Calculated properties

We ran r2SCAN on an O atom (bonded to 1 In, 1 Ga and 1 Zn; 2.29 Å from the defect) at interstitial H (charge -1; as a hydroxyl; nearest metals Ga at 2.5 Å, Ga at 2.7 Å, In at 2.7 Å, Zn at 2.7 Å and Ga at 2.8 Å) in InGaZnO$_4$ with an amorphous structure (remark: such values missed their lab check; a learned potential made the glass; it may ionize in a larger cell; metals trap two of the electrons, and in HSE06 such forms are almost never as stable as charge +1; includes a lasting rearrangement of the glass) and found that its C_Q(¹⁷O) is 4.91 MHz and its electric field gradient asymmetry parameter is 0.65.